| formula | space group | case | functional | result |
|---|---|---|---|---|
| 211 MAX phase vanadium aluminum carbide | - | - | DFT (PBE) | D(E) averaged from about 0.4 eV below to about 0.4 eV above E$_F$ 0.574 states/eV per atom |
| Hf2CrCN2 | I4mm | - | DFT (PBEsol) | D(E) averaged from about 0.4 eV below to about 0.4 eV above E$_F$ 0.274 states/eV per atom; electron spin polarization in an energy window around E$_F$ 6.80 %; largest local magnetic moment (spin contribution) 2.532 μ_B |
| Zr$_6$CuBi$_2$ | P-62m | Hf substituting for Zr (Hf$_{\mathrm{Zr}}$) (11-fold site), 8.33% Hf doping | PW91 | D(E) averaged from about 0.4 eV below to about 0.4 eV above E$_F$ 0.816 states/eV per atom |
| Ta$_3$Ni$_2$Si | Fd-3m | neutral missing Ta atom (V$_{\mathrm{Ta}}$), calculated in a cell of 24 atoms | DFT (PBE) | D(E) averaged from about 0.4 eV below to about 0.4 eV above E$_F$ 0.869 states/eV per atom |
| Ba2TiTaO6 | P4/mmm | neutral Ti interstitial, 30-atom cell | r2SCAN meta-GGA | D(E) averaged from about 0.4 eV below to about 0.4 eV above E$_F$ 0.280 states/eV per atom |
| ZnAl$_3$C$_3$ | R3m | neutral missing Zn atom (V$_{\mathrm{Zn}}$), calculated in a cell of 28 atoms | DFT (PBEsol) | D(E) averaged from about 0.4 eV below to about 0.4 eV above E$_F$ 0.472 states/eV per atom |
| tungsten monoboride (WB) | C2/c | - | vdW-DF-C09 | D(E) averaged from about 0.4 eV below to about 0.4 eV above E$_F$ 0.305 states/eV per atom |
| Ti$_2$ZrCN$_2$ | I4mm | - | DFT (PBEsol) | D(E) averaged from about 0.4 eV below to about 0.4 eV above E$_F$ 0.316 states/eV per atom |